Al(iPr-amd)I adsorbed on Al-terminated NiAl(100) (iPr-amd: N,N'-diisopropylacetamidinate) was studied in r2SCAN+rVV10//rev-vdW-DF2 (remark: the same calculation in rev-vdW-DF2 missed its lab check; some starts fell apart, so it may be short-lived), where its formation energy relative to Al(s), CH4(g), NH3(g), HI(g) and H2(g) equals 2.75 eV. SiHI2 on Ni/Si-terminated NiSi(111) with preadsorbed acac (1.9 nm⁻²) (1.54 nm² cell, acac: acetylacetonate) was studied in r2SCAN+rVV10//rev-vdW-DF2 (remark: the same calculation in rev-vdW-DF2 missed its lab check on clean surfaces), where its ΔEf (vs. HI(g), SiH4(g), H2(g)) equals -2.62 eV. interstitial H in amorphous In-Sn-Zn oxide (In:Sn:Zn = 1:1:1) (mean over sites, Fermi level at the conduction band minimum, against ½H2) was studied in HSE06 (relaxed in HSE06) (remark: a learned potential made the glass; not checked against measurements; some of its traps are shallow in r2SCAN, and may ionise in a larger cell), where its defect formation energy E^f[X^q] for q = -1 equals 0.74 eV. N(ads) on Rh(111) with an existing CH2CHCH2 coverage of 3.0 nm⁻² (1.01 nm² of surface per periodic cell) was studied in r2SCAN+rVV10//rev-vdW-DF2 (remark: the same calculation in rev-vdW-DF2 missed its lab check on clean surfaces; the slab's lower magnetic state isn't used), where its ΔEf [NH3(g)/H2(g) reference] equals 0.39 eV and its adsorption energy relative to that on the clean surface (positive = destabilized) equals 0.04 eV. Within r2SCAN, In on P's site near the interface of pseudomorphic In0.5Ga0.5As on InP(001) (2.1 Å into the InP from interface 1, at a site bonded to 4 In, Fermi level at the VBM of In0.5Ga0.5As, against tetragonal In and black P) (remark: one site in one model; not checked against measurements) is found to have an E^f (q = +2) of 3.00 eV, an E^f (q = +1) of 2.73 eV, an E^f (q = 0) of 2.72 eV, an E^f (q = -1) of 3.00 eV and an E^f (q = -2) of 3.70 eV. cyclo[CH(SiH)CHCHCHCH] adsorbed on Si/Ti-terminated Ti5Si3(0001) was studied in optB88-vdW//rev-vdW-DF2 (remark: the same calculation in rev-vdW-DF2 missed its lab check; the program warned about an electronic state; some starts fell apart, so it may be short-lived), where its ΔEf (vs. SiH4(g), CH4(g), H2(g)) equals 4.15 eV. Within RPBE//rev-vdW-DF2, Mo(NH2)(PF3) adsorbed on the Mo/N-terminated (001) surface of β-Mo2N (remark: the same calculation in rev-vdW-DF2 missed its lab check; some starts fell apart, so it may be short-lived) is found to have a formation energy relative to Mo(s), HF(g), PH3(g), NH3(g) and H2(g) of -1.13 eV. a near-interface Ge vacancy in SiO2/Ge(001) (3.4 Å inside the Ge as measured from interface 1, site with 4 bonds to Ge, EF = 0 (VBM of Ge), relative to elemental Ge) was studied in HSE06 (remark: one site in one model; a nearby site is lower; a lower state of another sort isn't counted; not converged with the cell's size; not checked against measurements), where its E^f (q = 0) equals 3.24 eV.